First-principles data

formula, space group, case, functional, remark, result
ordered Ge₁.₅Si₁.₅N₄, "P31c, no. 159", "(0001)-plane biaxial strain: +3%, cell clamped out of plane", DFT-r2SCAN, doubtful, energy relative to the unstrained cell 29.59 meV/atom
CuH₃K, "I4/mcm, no. 140", "ε_[110] = -2.4%, uniaxial", DFT-r2SCAN, "doubtful: the cells may differ in a second way, such as a distortion that only some of them made, so their differences needn't come from the stated change", "energy relative to the unstrained cell -2.366 meV/atom; uniaxial stress, positive in tension 0.419 GPa"
Al₉Co₂Eu, "P6/mmm, no. 191", "ε_[11̄00] = +4.5%, uniaxial", MACE-MPA-0 (machine-learned potential), -, "energy relative to the unstrained cell 9.868 meV/atom; uniaxial stress, positive in tension 4.060 GPa"
ordered TiSi₀.₅Ge₀.₅, "P2/m, no. 10", +3% equibiaxial strain in (001), PET-OMAD-S (machine-learned potential), -, "energy relative to the unstrained cell 17.48 meV/atom; mean in-plane stress, positive in tension 5.996 GPa"
O₆Si₂Sn, "C2, no. 5", under +3.6% shear between [001] and [010], DFT-PBEsol, -, energy relative to the unstrained cell 1.248 meV/atom; shear stress 0.803 GPa
O₆SnSr₂Ti, "Fm3̄m, no. 225", "ε_[110] = -1.6%, uniaxial", PET-OMat-S (machine-learned potential), -, "energy relative to the unstrained cell 2.384 meV/atom; uniaxial stress, positive in tension -3.665 GPa"
NbRu₃Ta₂, "P4/mmm, no. 123", -2% equibiaxial strain in (001), PET-OMAD-S (machine-learned potential), -, "energy relative to the unstrained cell 7.890 meV/atom; mean in-plane stress, positive in tension -4.510 GPa"
OS₃Tl₂Y₂, "Pm, no. 6", -1% equibiaxial strain in (001), PET-MAD-S 1.6 (machine-learned potential), -, "energy relative to the unstrained cell 1.943 meV/atom; mean in-plane stress, positive in tension -1.232 GPa"
SiC (silicon carbide), "Amm2, no. 38", +1% equibiaxial strain in (001), PET-OMAD-S (machine-learned potential), -, "energy relative to the unstrained cell 2.356 meV/atom; mean in-plane stress, positive in tension 3.466 GPa"
BiLi₂O₆Sb, "R3, no. 146", -1.6% equibiaxial strain in (0001), PET-OMAD-S (machine-learned potential), -, "energy relative to the unstrained cell 5.156 meV/atom; mean in-plane stress, positive in tension -4.401 GPa"
TaTe₄ (tantalum tetratelluride), "P4/mcc, no. 124", -3.6% equibiaxial strain in (001), DFT-PBE, doubtful, energy relative to the unstrained cell 26.61 meV/atom
ordered CdSe₀.₅Te₀.₅, "P3m1, no. 156", +2.25% equibiaxial strain in (0001), bond-order (force field), -, "energy relative to the unstrained cell 8.037 meV/atom; mean in-plane stress, positive in tension 1.796 GPa"
BrCdI, -, "free-standing 2D crystal, -0.8% equibiaxial in-plane strain", PET-OMat-S (machine-learned potential), -, "energy relative to the unstrained cell 0.688 meV/atom; mean in-plane stress, positive in tension -0.273 N/m"
AlIn₃P₂Sb₂, "R3m, no. 160", "ε_[112̄0] = -0.5%, uniaxial", DFT-PBE, -, "energy relative to the unstrained cell 0.070 meV/atom; uniaxial stress, positive in tension -0.228 GPa"
AlTa, "P4/mmm, no. 123", "uniaxially strained by +2% along [001], zero transverse strain", DFT-PBE, -, "energy relative to the unstrained cell 4.758 meV/atom; uniaxial stress, positive in tension 4.556 GPa"
CdHg₂Te₄Zn, "P4̄2m, no. 111", "ε_[001] = +3%, uniaxial", DFT-PBEsol, -, "energy relative to the unstrained cell 2.452 meV/atom; uniaxial stress, positive in tension 0.867 GPa"
S₈TaW₃, "Cm, no. 8", +2% equibiaxial strain in (100), PBE+D3(BJ), -, "energy relative to the unstrained cell 11.45 meV/atom; mean in-plane stress, positive in tension 5.318 GPa"
cubic tricesium hexafluoroaluminate, -, "ε_[111] = +1%, uniaxial", MACE-MPA-0 (machine-learned potential), -, "energy relative to the unstrained cell 0.166 meV/atom; uniaxial stress, positive in tension 0.251 GPa"
C₈Ta₇Zr, "I4/mmm, no. 139", -1.2% equibiaxial strain in (001), DFT-PBEsol, -, "energy relative to the unstrained cell 8.718 meV/atom; mean in-plane stress, positive in tension -10.52 GPa"
MoSeTe, "R3m, no. 160", +2% equibiaxial strain in (0001), PBE+D3(BJ), -, "energy relative to the unstrained cell 9.087 meV/atom; mean in-plane stress, positive in tension 3.389 GPa"
KYF4, R-3m, +3% shear strain between [0001] and [1-100], SevenNet-0 (machine-learned potential), -, energy relative to the unstrained cell 1.137 meV/atom; shear stress 0.725 GPa
pyrochlore indium germanate, -, -1% equibiaxial strain in (110), MACE-MPA-0 (machine-learned potential), -, "energy relative to the unstrained cell 2.065 meV/atom; mean in-plane stress, positive in tension -3.083 GPa"
hexagonal Gd2O3, P-3m1, -4.5% uniaxial strain along [1-100], rigid-ion Morse (force field), -, "energy relative to the unstrained cell -5.316 meV/atom; uniaxial stress, positive in tension 0.638 GPa"
ordered In₀.₆Al₀.₄P, "R3m, no. 160", "ε_[0001] = +2.4%, uniaxial", DFT-PBEsol, -, "energy relative to the unstrained cell 5.048 meV/atom; uniaxial stress, positive in tension 2.916 GPa"
SrScSn2Si2, Amm2, -1% biaxial strain in the (001) plane, PET-OMat-S (machine-learned potential), -, "energy relative to the unstrained cell 1.506 meV/atom; mean in-plane stress, positive in tension -1.008 GPa"
Ge₃Si₂Sn, "Imm2, no. 44", "ε_[001] = +0.5%, uniaxial", GFN1-xTB (tight binding), -, "energy relative to the unstrained cell 0.125 meV/atom; uniaxial stress, positive in tension 0.331 GPa"
LiNaO, "P4/nmm, no. 129", -0.8% equibiaxial strain in (001), WC, -, "energy relative to the unstrained cell 0.519 meV/atom; mean in-plane stress, positive in tension -0.954 GPa"
MgAgAs-type ErNiSb, -, "(001)-plane biaxial strain: -2.25%, cell clamped out of plane", MACE-MPA-0 (machine-learned potential), -, "energy relative to the unstrained cell 17.10 meV/atom; mean in-plane stress, positive in tension -6.107 GPa"
AuC₂N₂Na, "R3̄, no. 148", -1% equibiaxial strain in (0001), DFT-r2SCAN, -, "energy relative to the unstrained cell 0.577 meV/atom; mean in-plane stress, positive in tension -0.369 GPa"
SSeW, -, "free-standing 2D crystal, uniaxially strained in-plane by +3%, normal to a shortest lattice vector, remaining dimensions unchanged", PET-OMat-S (machine-learned potential), -, "energy relative to the unstrained cell 9.769 meV/atom; uniaxial stress, positive in tension 3.336 N/m"
Pt₃S₂Se₄, "C2/m, no. 12", -2.4% equibiaxial strain in (001), PET-MAD-S 1.6+D3(BJ) (machine-learned potential), -, "energy relative to the unstrained cell 10.77 meV/atom; mean in-plane stress, positive in tension -3.376 GPa"
CoCu, "P6₃/mmc, no. 194", "uniaxially strained by +1.6% along [11̄00], zero transverse strain", MEAM (force field), -, "energy relative to the unstrained cell 2.572 meV/atom; uniaxial stress, positive in tension 4.379 GPa"